Calculated properties

At the r²SCAN+rVV10 level, a TlTmSe2(10-17) slab [R-3m] (a half-occupied layer of Tl termination above Se) (remark: 4f levels left out) shows a mean of the two principal surface stresses (tension positive) of 0.2 N/m.